{"formula": "Ti4Mn2In5", "sg": "P2/m", "xc": "r2SCAN", "Ti–Mn nearest-neighbor distance [Å]": 2.59, "Mn–In nearest-neighbor distance [Å]": 2.77, "Ti–In nearest-neighbor distance [Å]": 2.96}
{"formula": "Sr2Pt5B4", "sg": "C2/m", "xc": "r2SCAN", "distance between nearest boron atoms [Å]": 1.67, "Pt–B nearest-neighbor distance [Å]": 2.16, "Sr–B nearest-neighbor distance [Å]": 3.10}
{"formula": "Ta4MnRu3", "sg": "Pmmm", "xc": "r2SCAN", "Ta–Mn nearest-neighbor distance [Å]": 2.61, "Ta–Ru nearest-neighbor distance [Å]": 2.66}
{"formula": "Eu2CuGe4O12", "sg": "P-1", "xc": "r²SCAN+U", "Ge–O nearest-neighbor distance [Å]": 1.73, "Cu–O nearest-neighbor distance [Å]": 1.95, "Eu–O nearest-neighbor distance [Å]": 2.29}
{"formula": "Sr6IrAu2", "sg": "Pnnm", "xc": "r2SCAN", "Sr–Ir nearest-neighbor distance [Å]": 2.93, "Sr–Au nearest-neighbor distance [Å]": 3.13}
{"formula": "Na2PuBr2Cl4", "sg": "C2/m", "xc": "r²SCAN+rVV10", "Pu–Cl nearest-neighbor distance [Å]": 2.61, "Pu–Br nearest-neighbor distance [Å]": 2.75, "Na–Cl nearest-neighbor distance [Å]": 2.80}
{"formula": "Cs2NaTbCl6", "sg": "Fm-3m", "xc": "r²SCAN+rVV10", "Tb–Cl nearest-neighbor distance [Å]": 2.63, "Na–Cl nearest-neighbor distance [Å]": 2.70, "Cs–Cl nearest-neighbor distance [Å]": 3.77}
{"formula": "La8ZnBi5", "sg": "I-4", "xc": "r²SCAN+rVV10", "La–Zn nearest-neighbor distance [Å]": 3.11, "La–Bi nearest-neighbor distance [Å]": 3.24}